Computed values

[r2SCAN] VW2Si6 in C222: intraband plasma frequency = 2.78 eV, √⟨v_F²⟩ = 4.03 ×10⁵ m/s, ρ0 × λ = 26.7 ×10⁻¹⁶ Ω m², minimum unscreened plasma frequency = 1.93 eV, ωp,max = 3.95 eV, resistivity × MFP along the best axis = 13.2 ×10⁻¹⁶ Ω m²
[r2SCAN] Sc6SbAs2Te3 in C2/m: enthalpy of formation = -1.4 eV per atom